When the reaction Si-O + HBr → Si-Br + H-O of one molecule with one Si-O bond in glassy phosphosilicate network of composition Si32P4O74 with 0.125 P atoms per Si (single reaction site picked for a low TS: breaking bond 1.63 Å, first shell of attacked Si 4 O, first shell of leaving O 2 Si, angle at leaving atom 127°) is calculated with rev-vdW-DF2 on r²SCAN+rVV10 geometries (remark: not checked against measurements; the glass is a bond-switching model), the E(pre-reaction complex) − E(empty glass) − E(free molecule) is -0.24 eV. When the reaction Si-O + H2O → Si-OH + H-O of one molecule with one Si-O bond in amorphous ZrSiO4 (at one 1.64 Å bond picked for a low transition state, with the attacked Si bonded to 4 O, and the leaving O to 1 Si and 2 Zr at angles of 100° and 137° to the bond) is calculated with r²SCAN+rVV10 (remark: not checked against measurements; a learned potential made the glass; other bonds change too; the search is unsure in glasses with a metal), the E(pre-reaction complex) − E(empty glass) − E(free molecule) is -1.19 eV. We ran PBE0-D3(BJ) on r²SCAN+rVV10 geometries on the reaction Si-H + H2 → Si-H + H2 of one molecule with one Si-H bond in hydrogenated amorphous silicon carbide (SiC:H) with 42% H (modelled as Si40C44H60) (at one 1.47 Å bond picked for a low transition state, with the attacked Si bonded to 1 H and 3 C, and the leaving H to 1 Si) (remark: not checked against measurements; the glass is a bond-switching model) and found that its E(pre-reaction complex) − E(empty glass) − E(free molecule) is -0.04 eV. We ran r²SCAN on r²SCAN+rVV10 geometries on the reaction Si-O + H2O → Si-OH + H-O of one molecule with one Si-O bond in amorphous Si36O75H6 cell representing SiO2 with one OH per six silicon atoms (scission of a representative 1.62 Å bond, with 4 O around the attacked silicon and 2 Si subtending 131° at the leaving oxygen) (remark: not checked against measurements; the glass is a bond-switching model) and found that its E(pre-reaction complex) − E(empty glass) − E(free molecule) is -0.10 eV.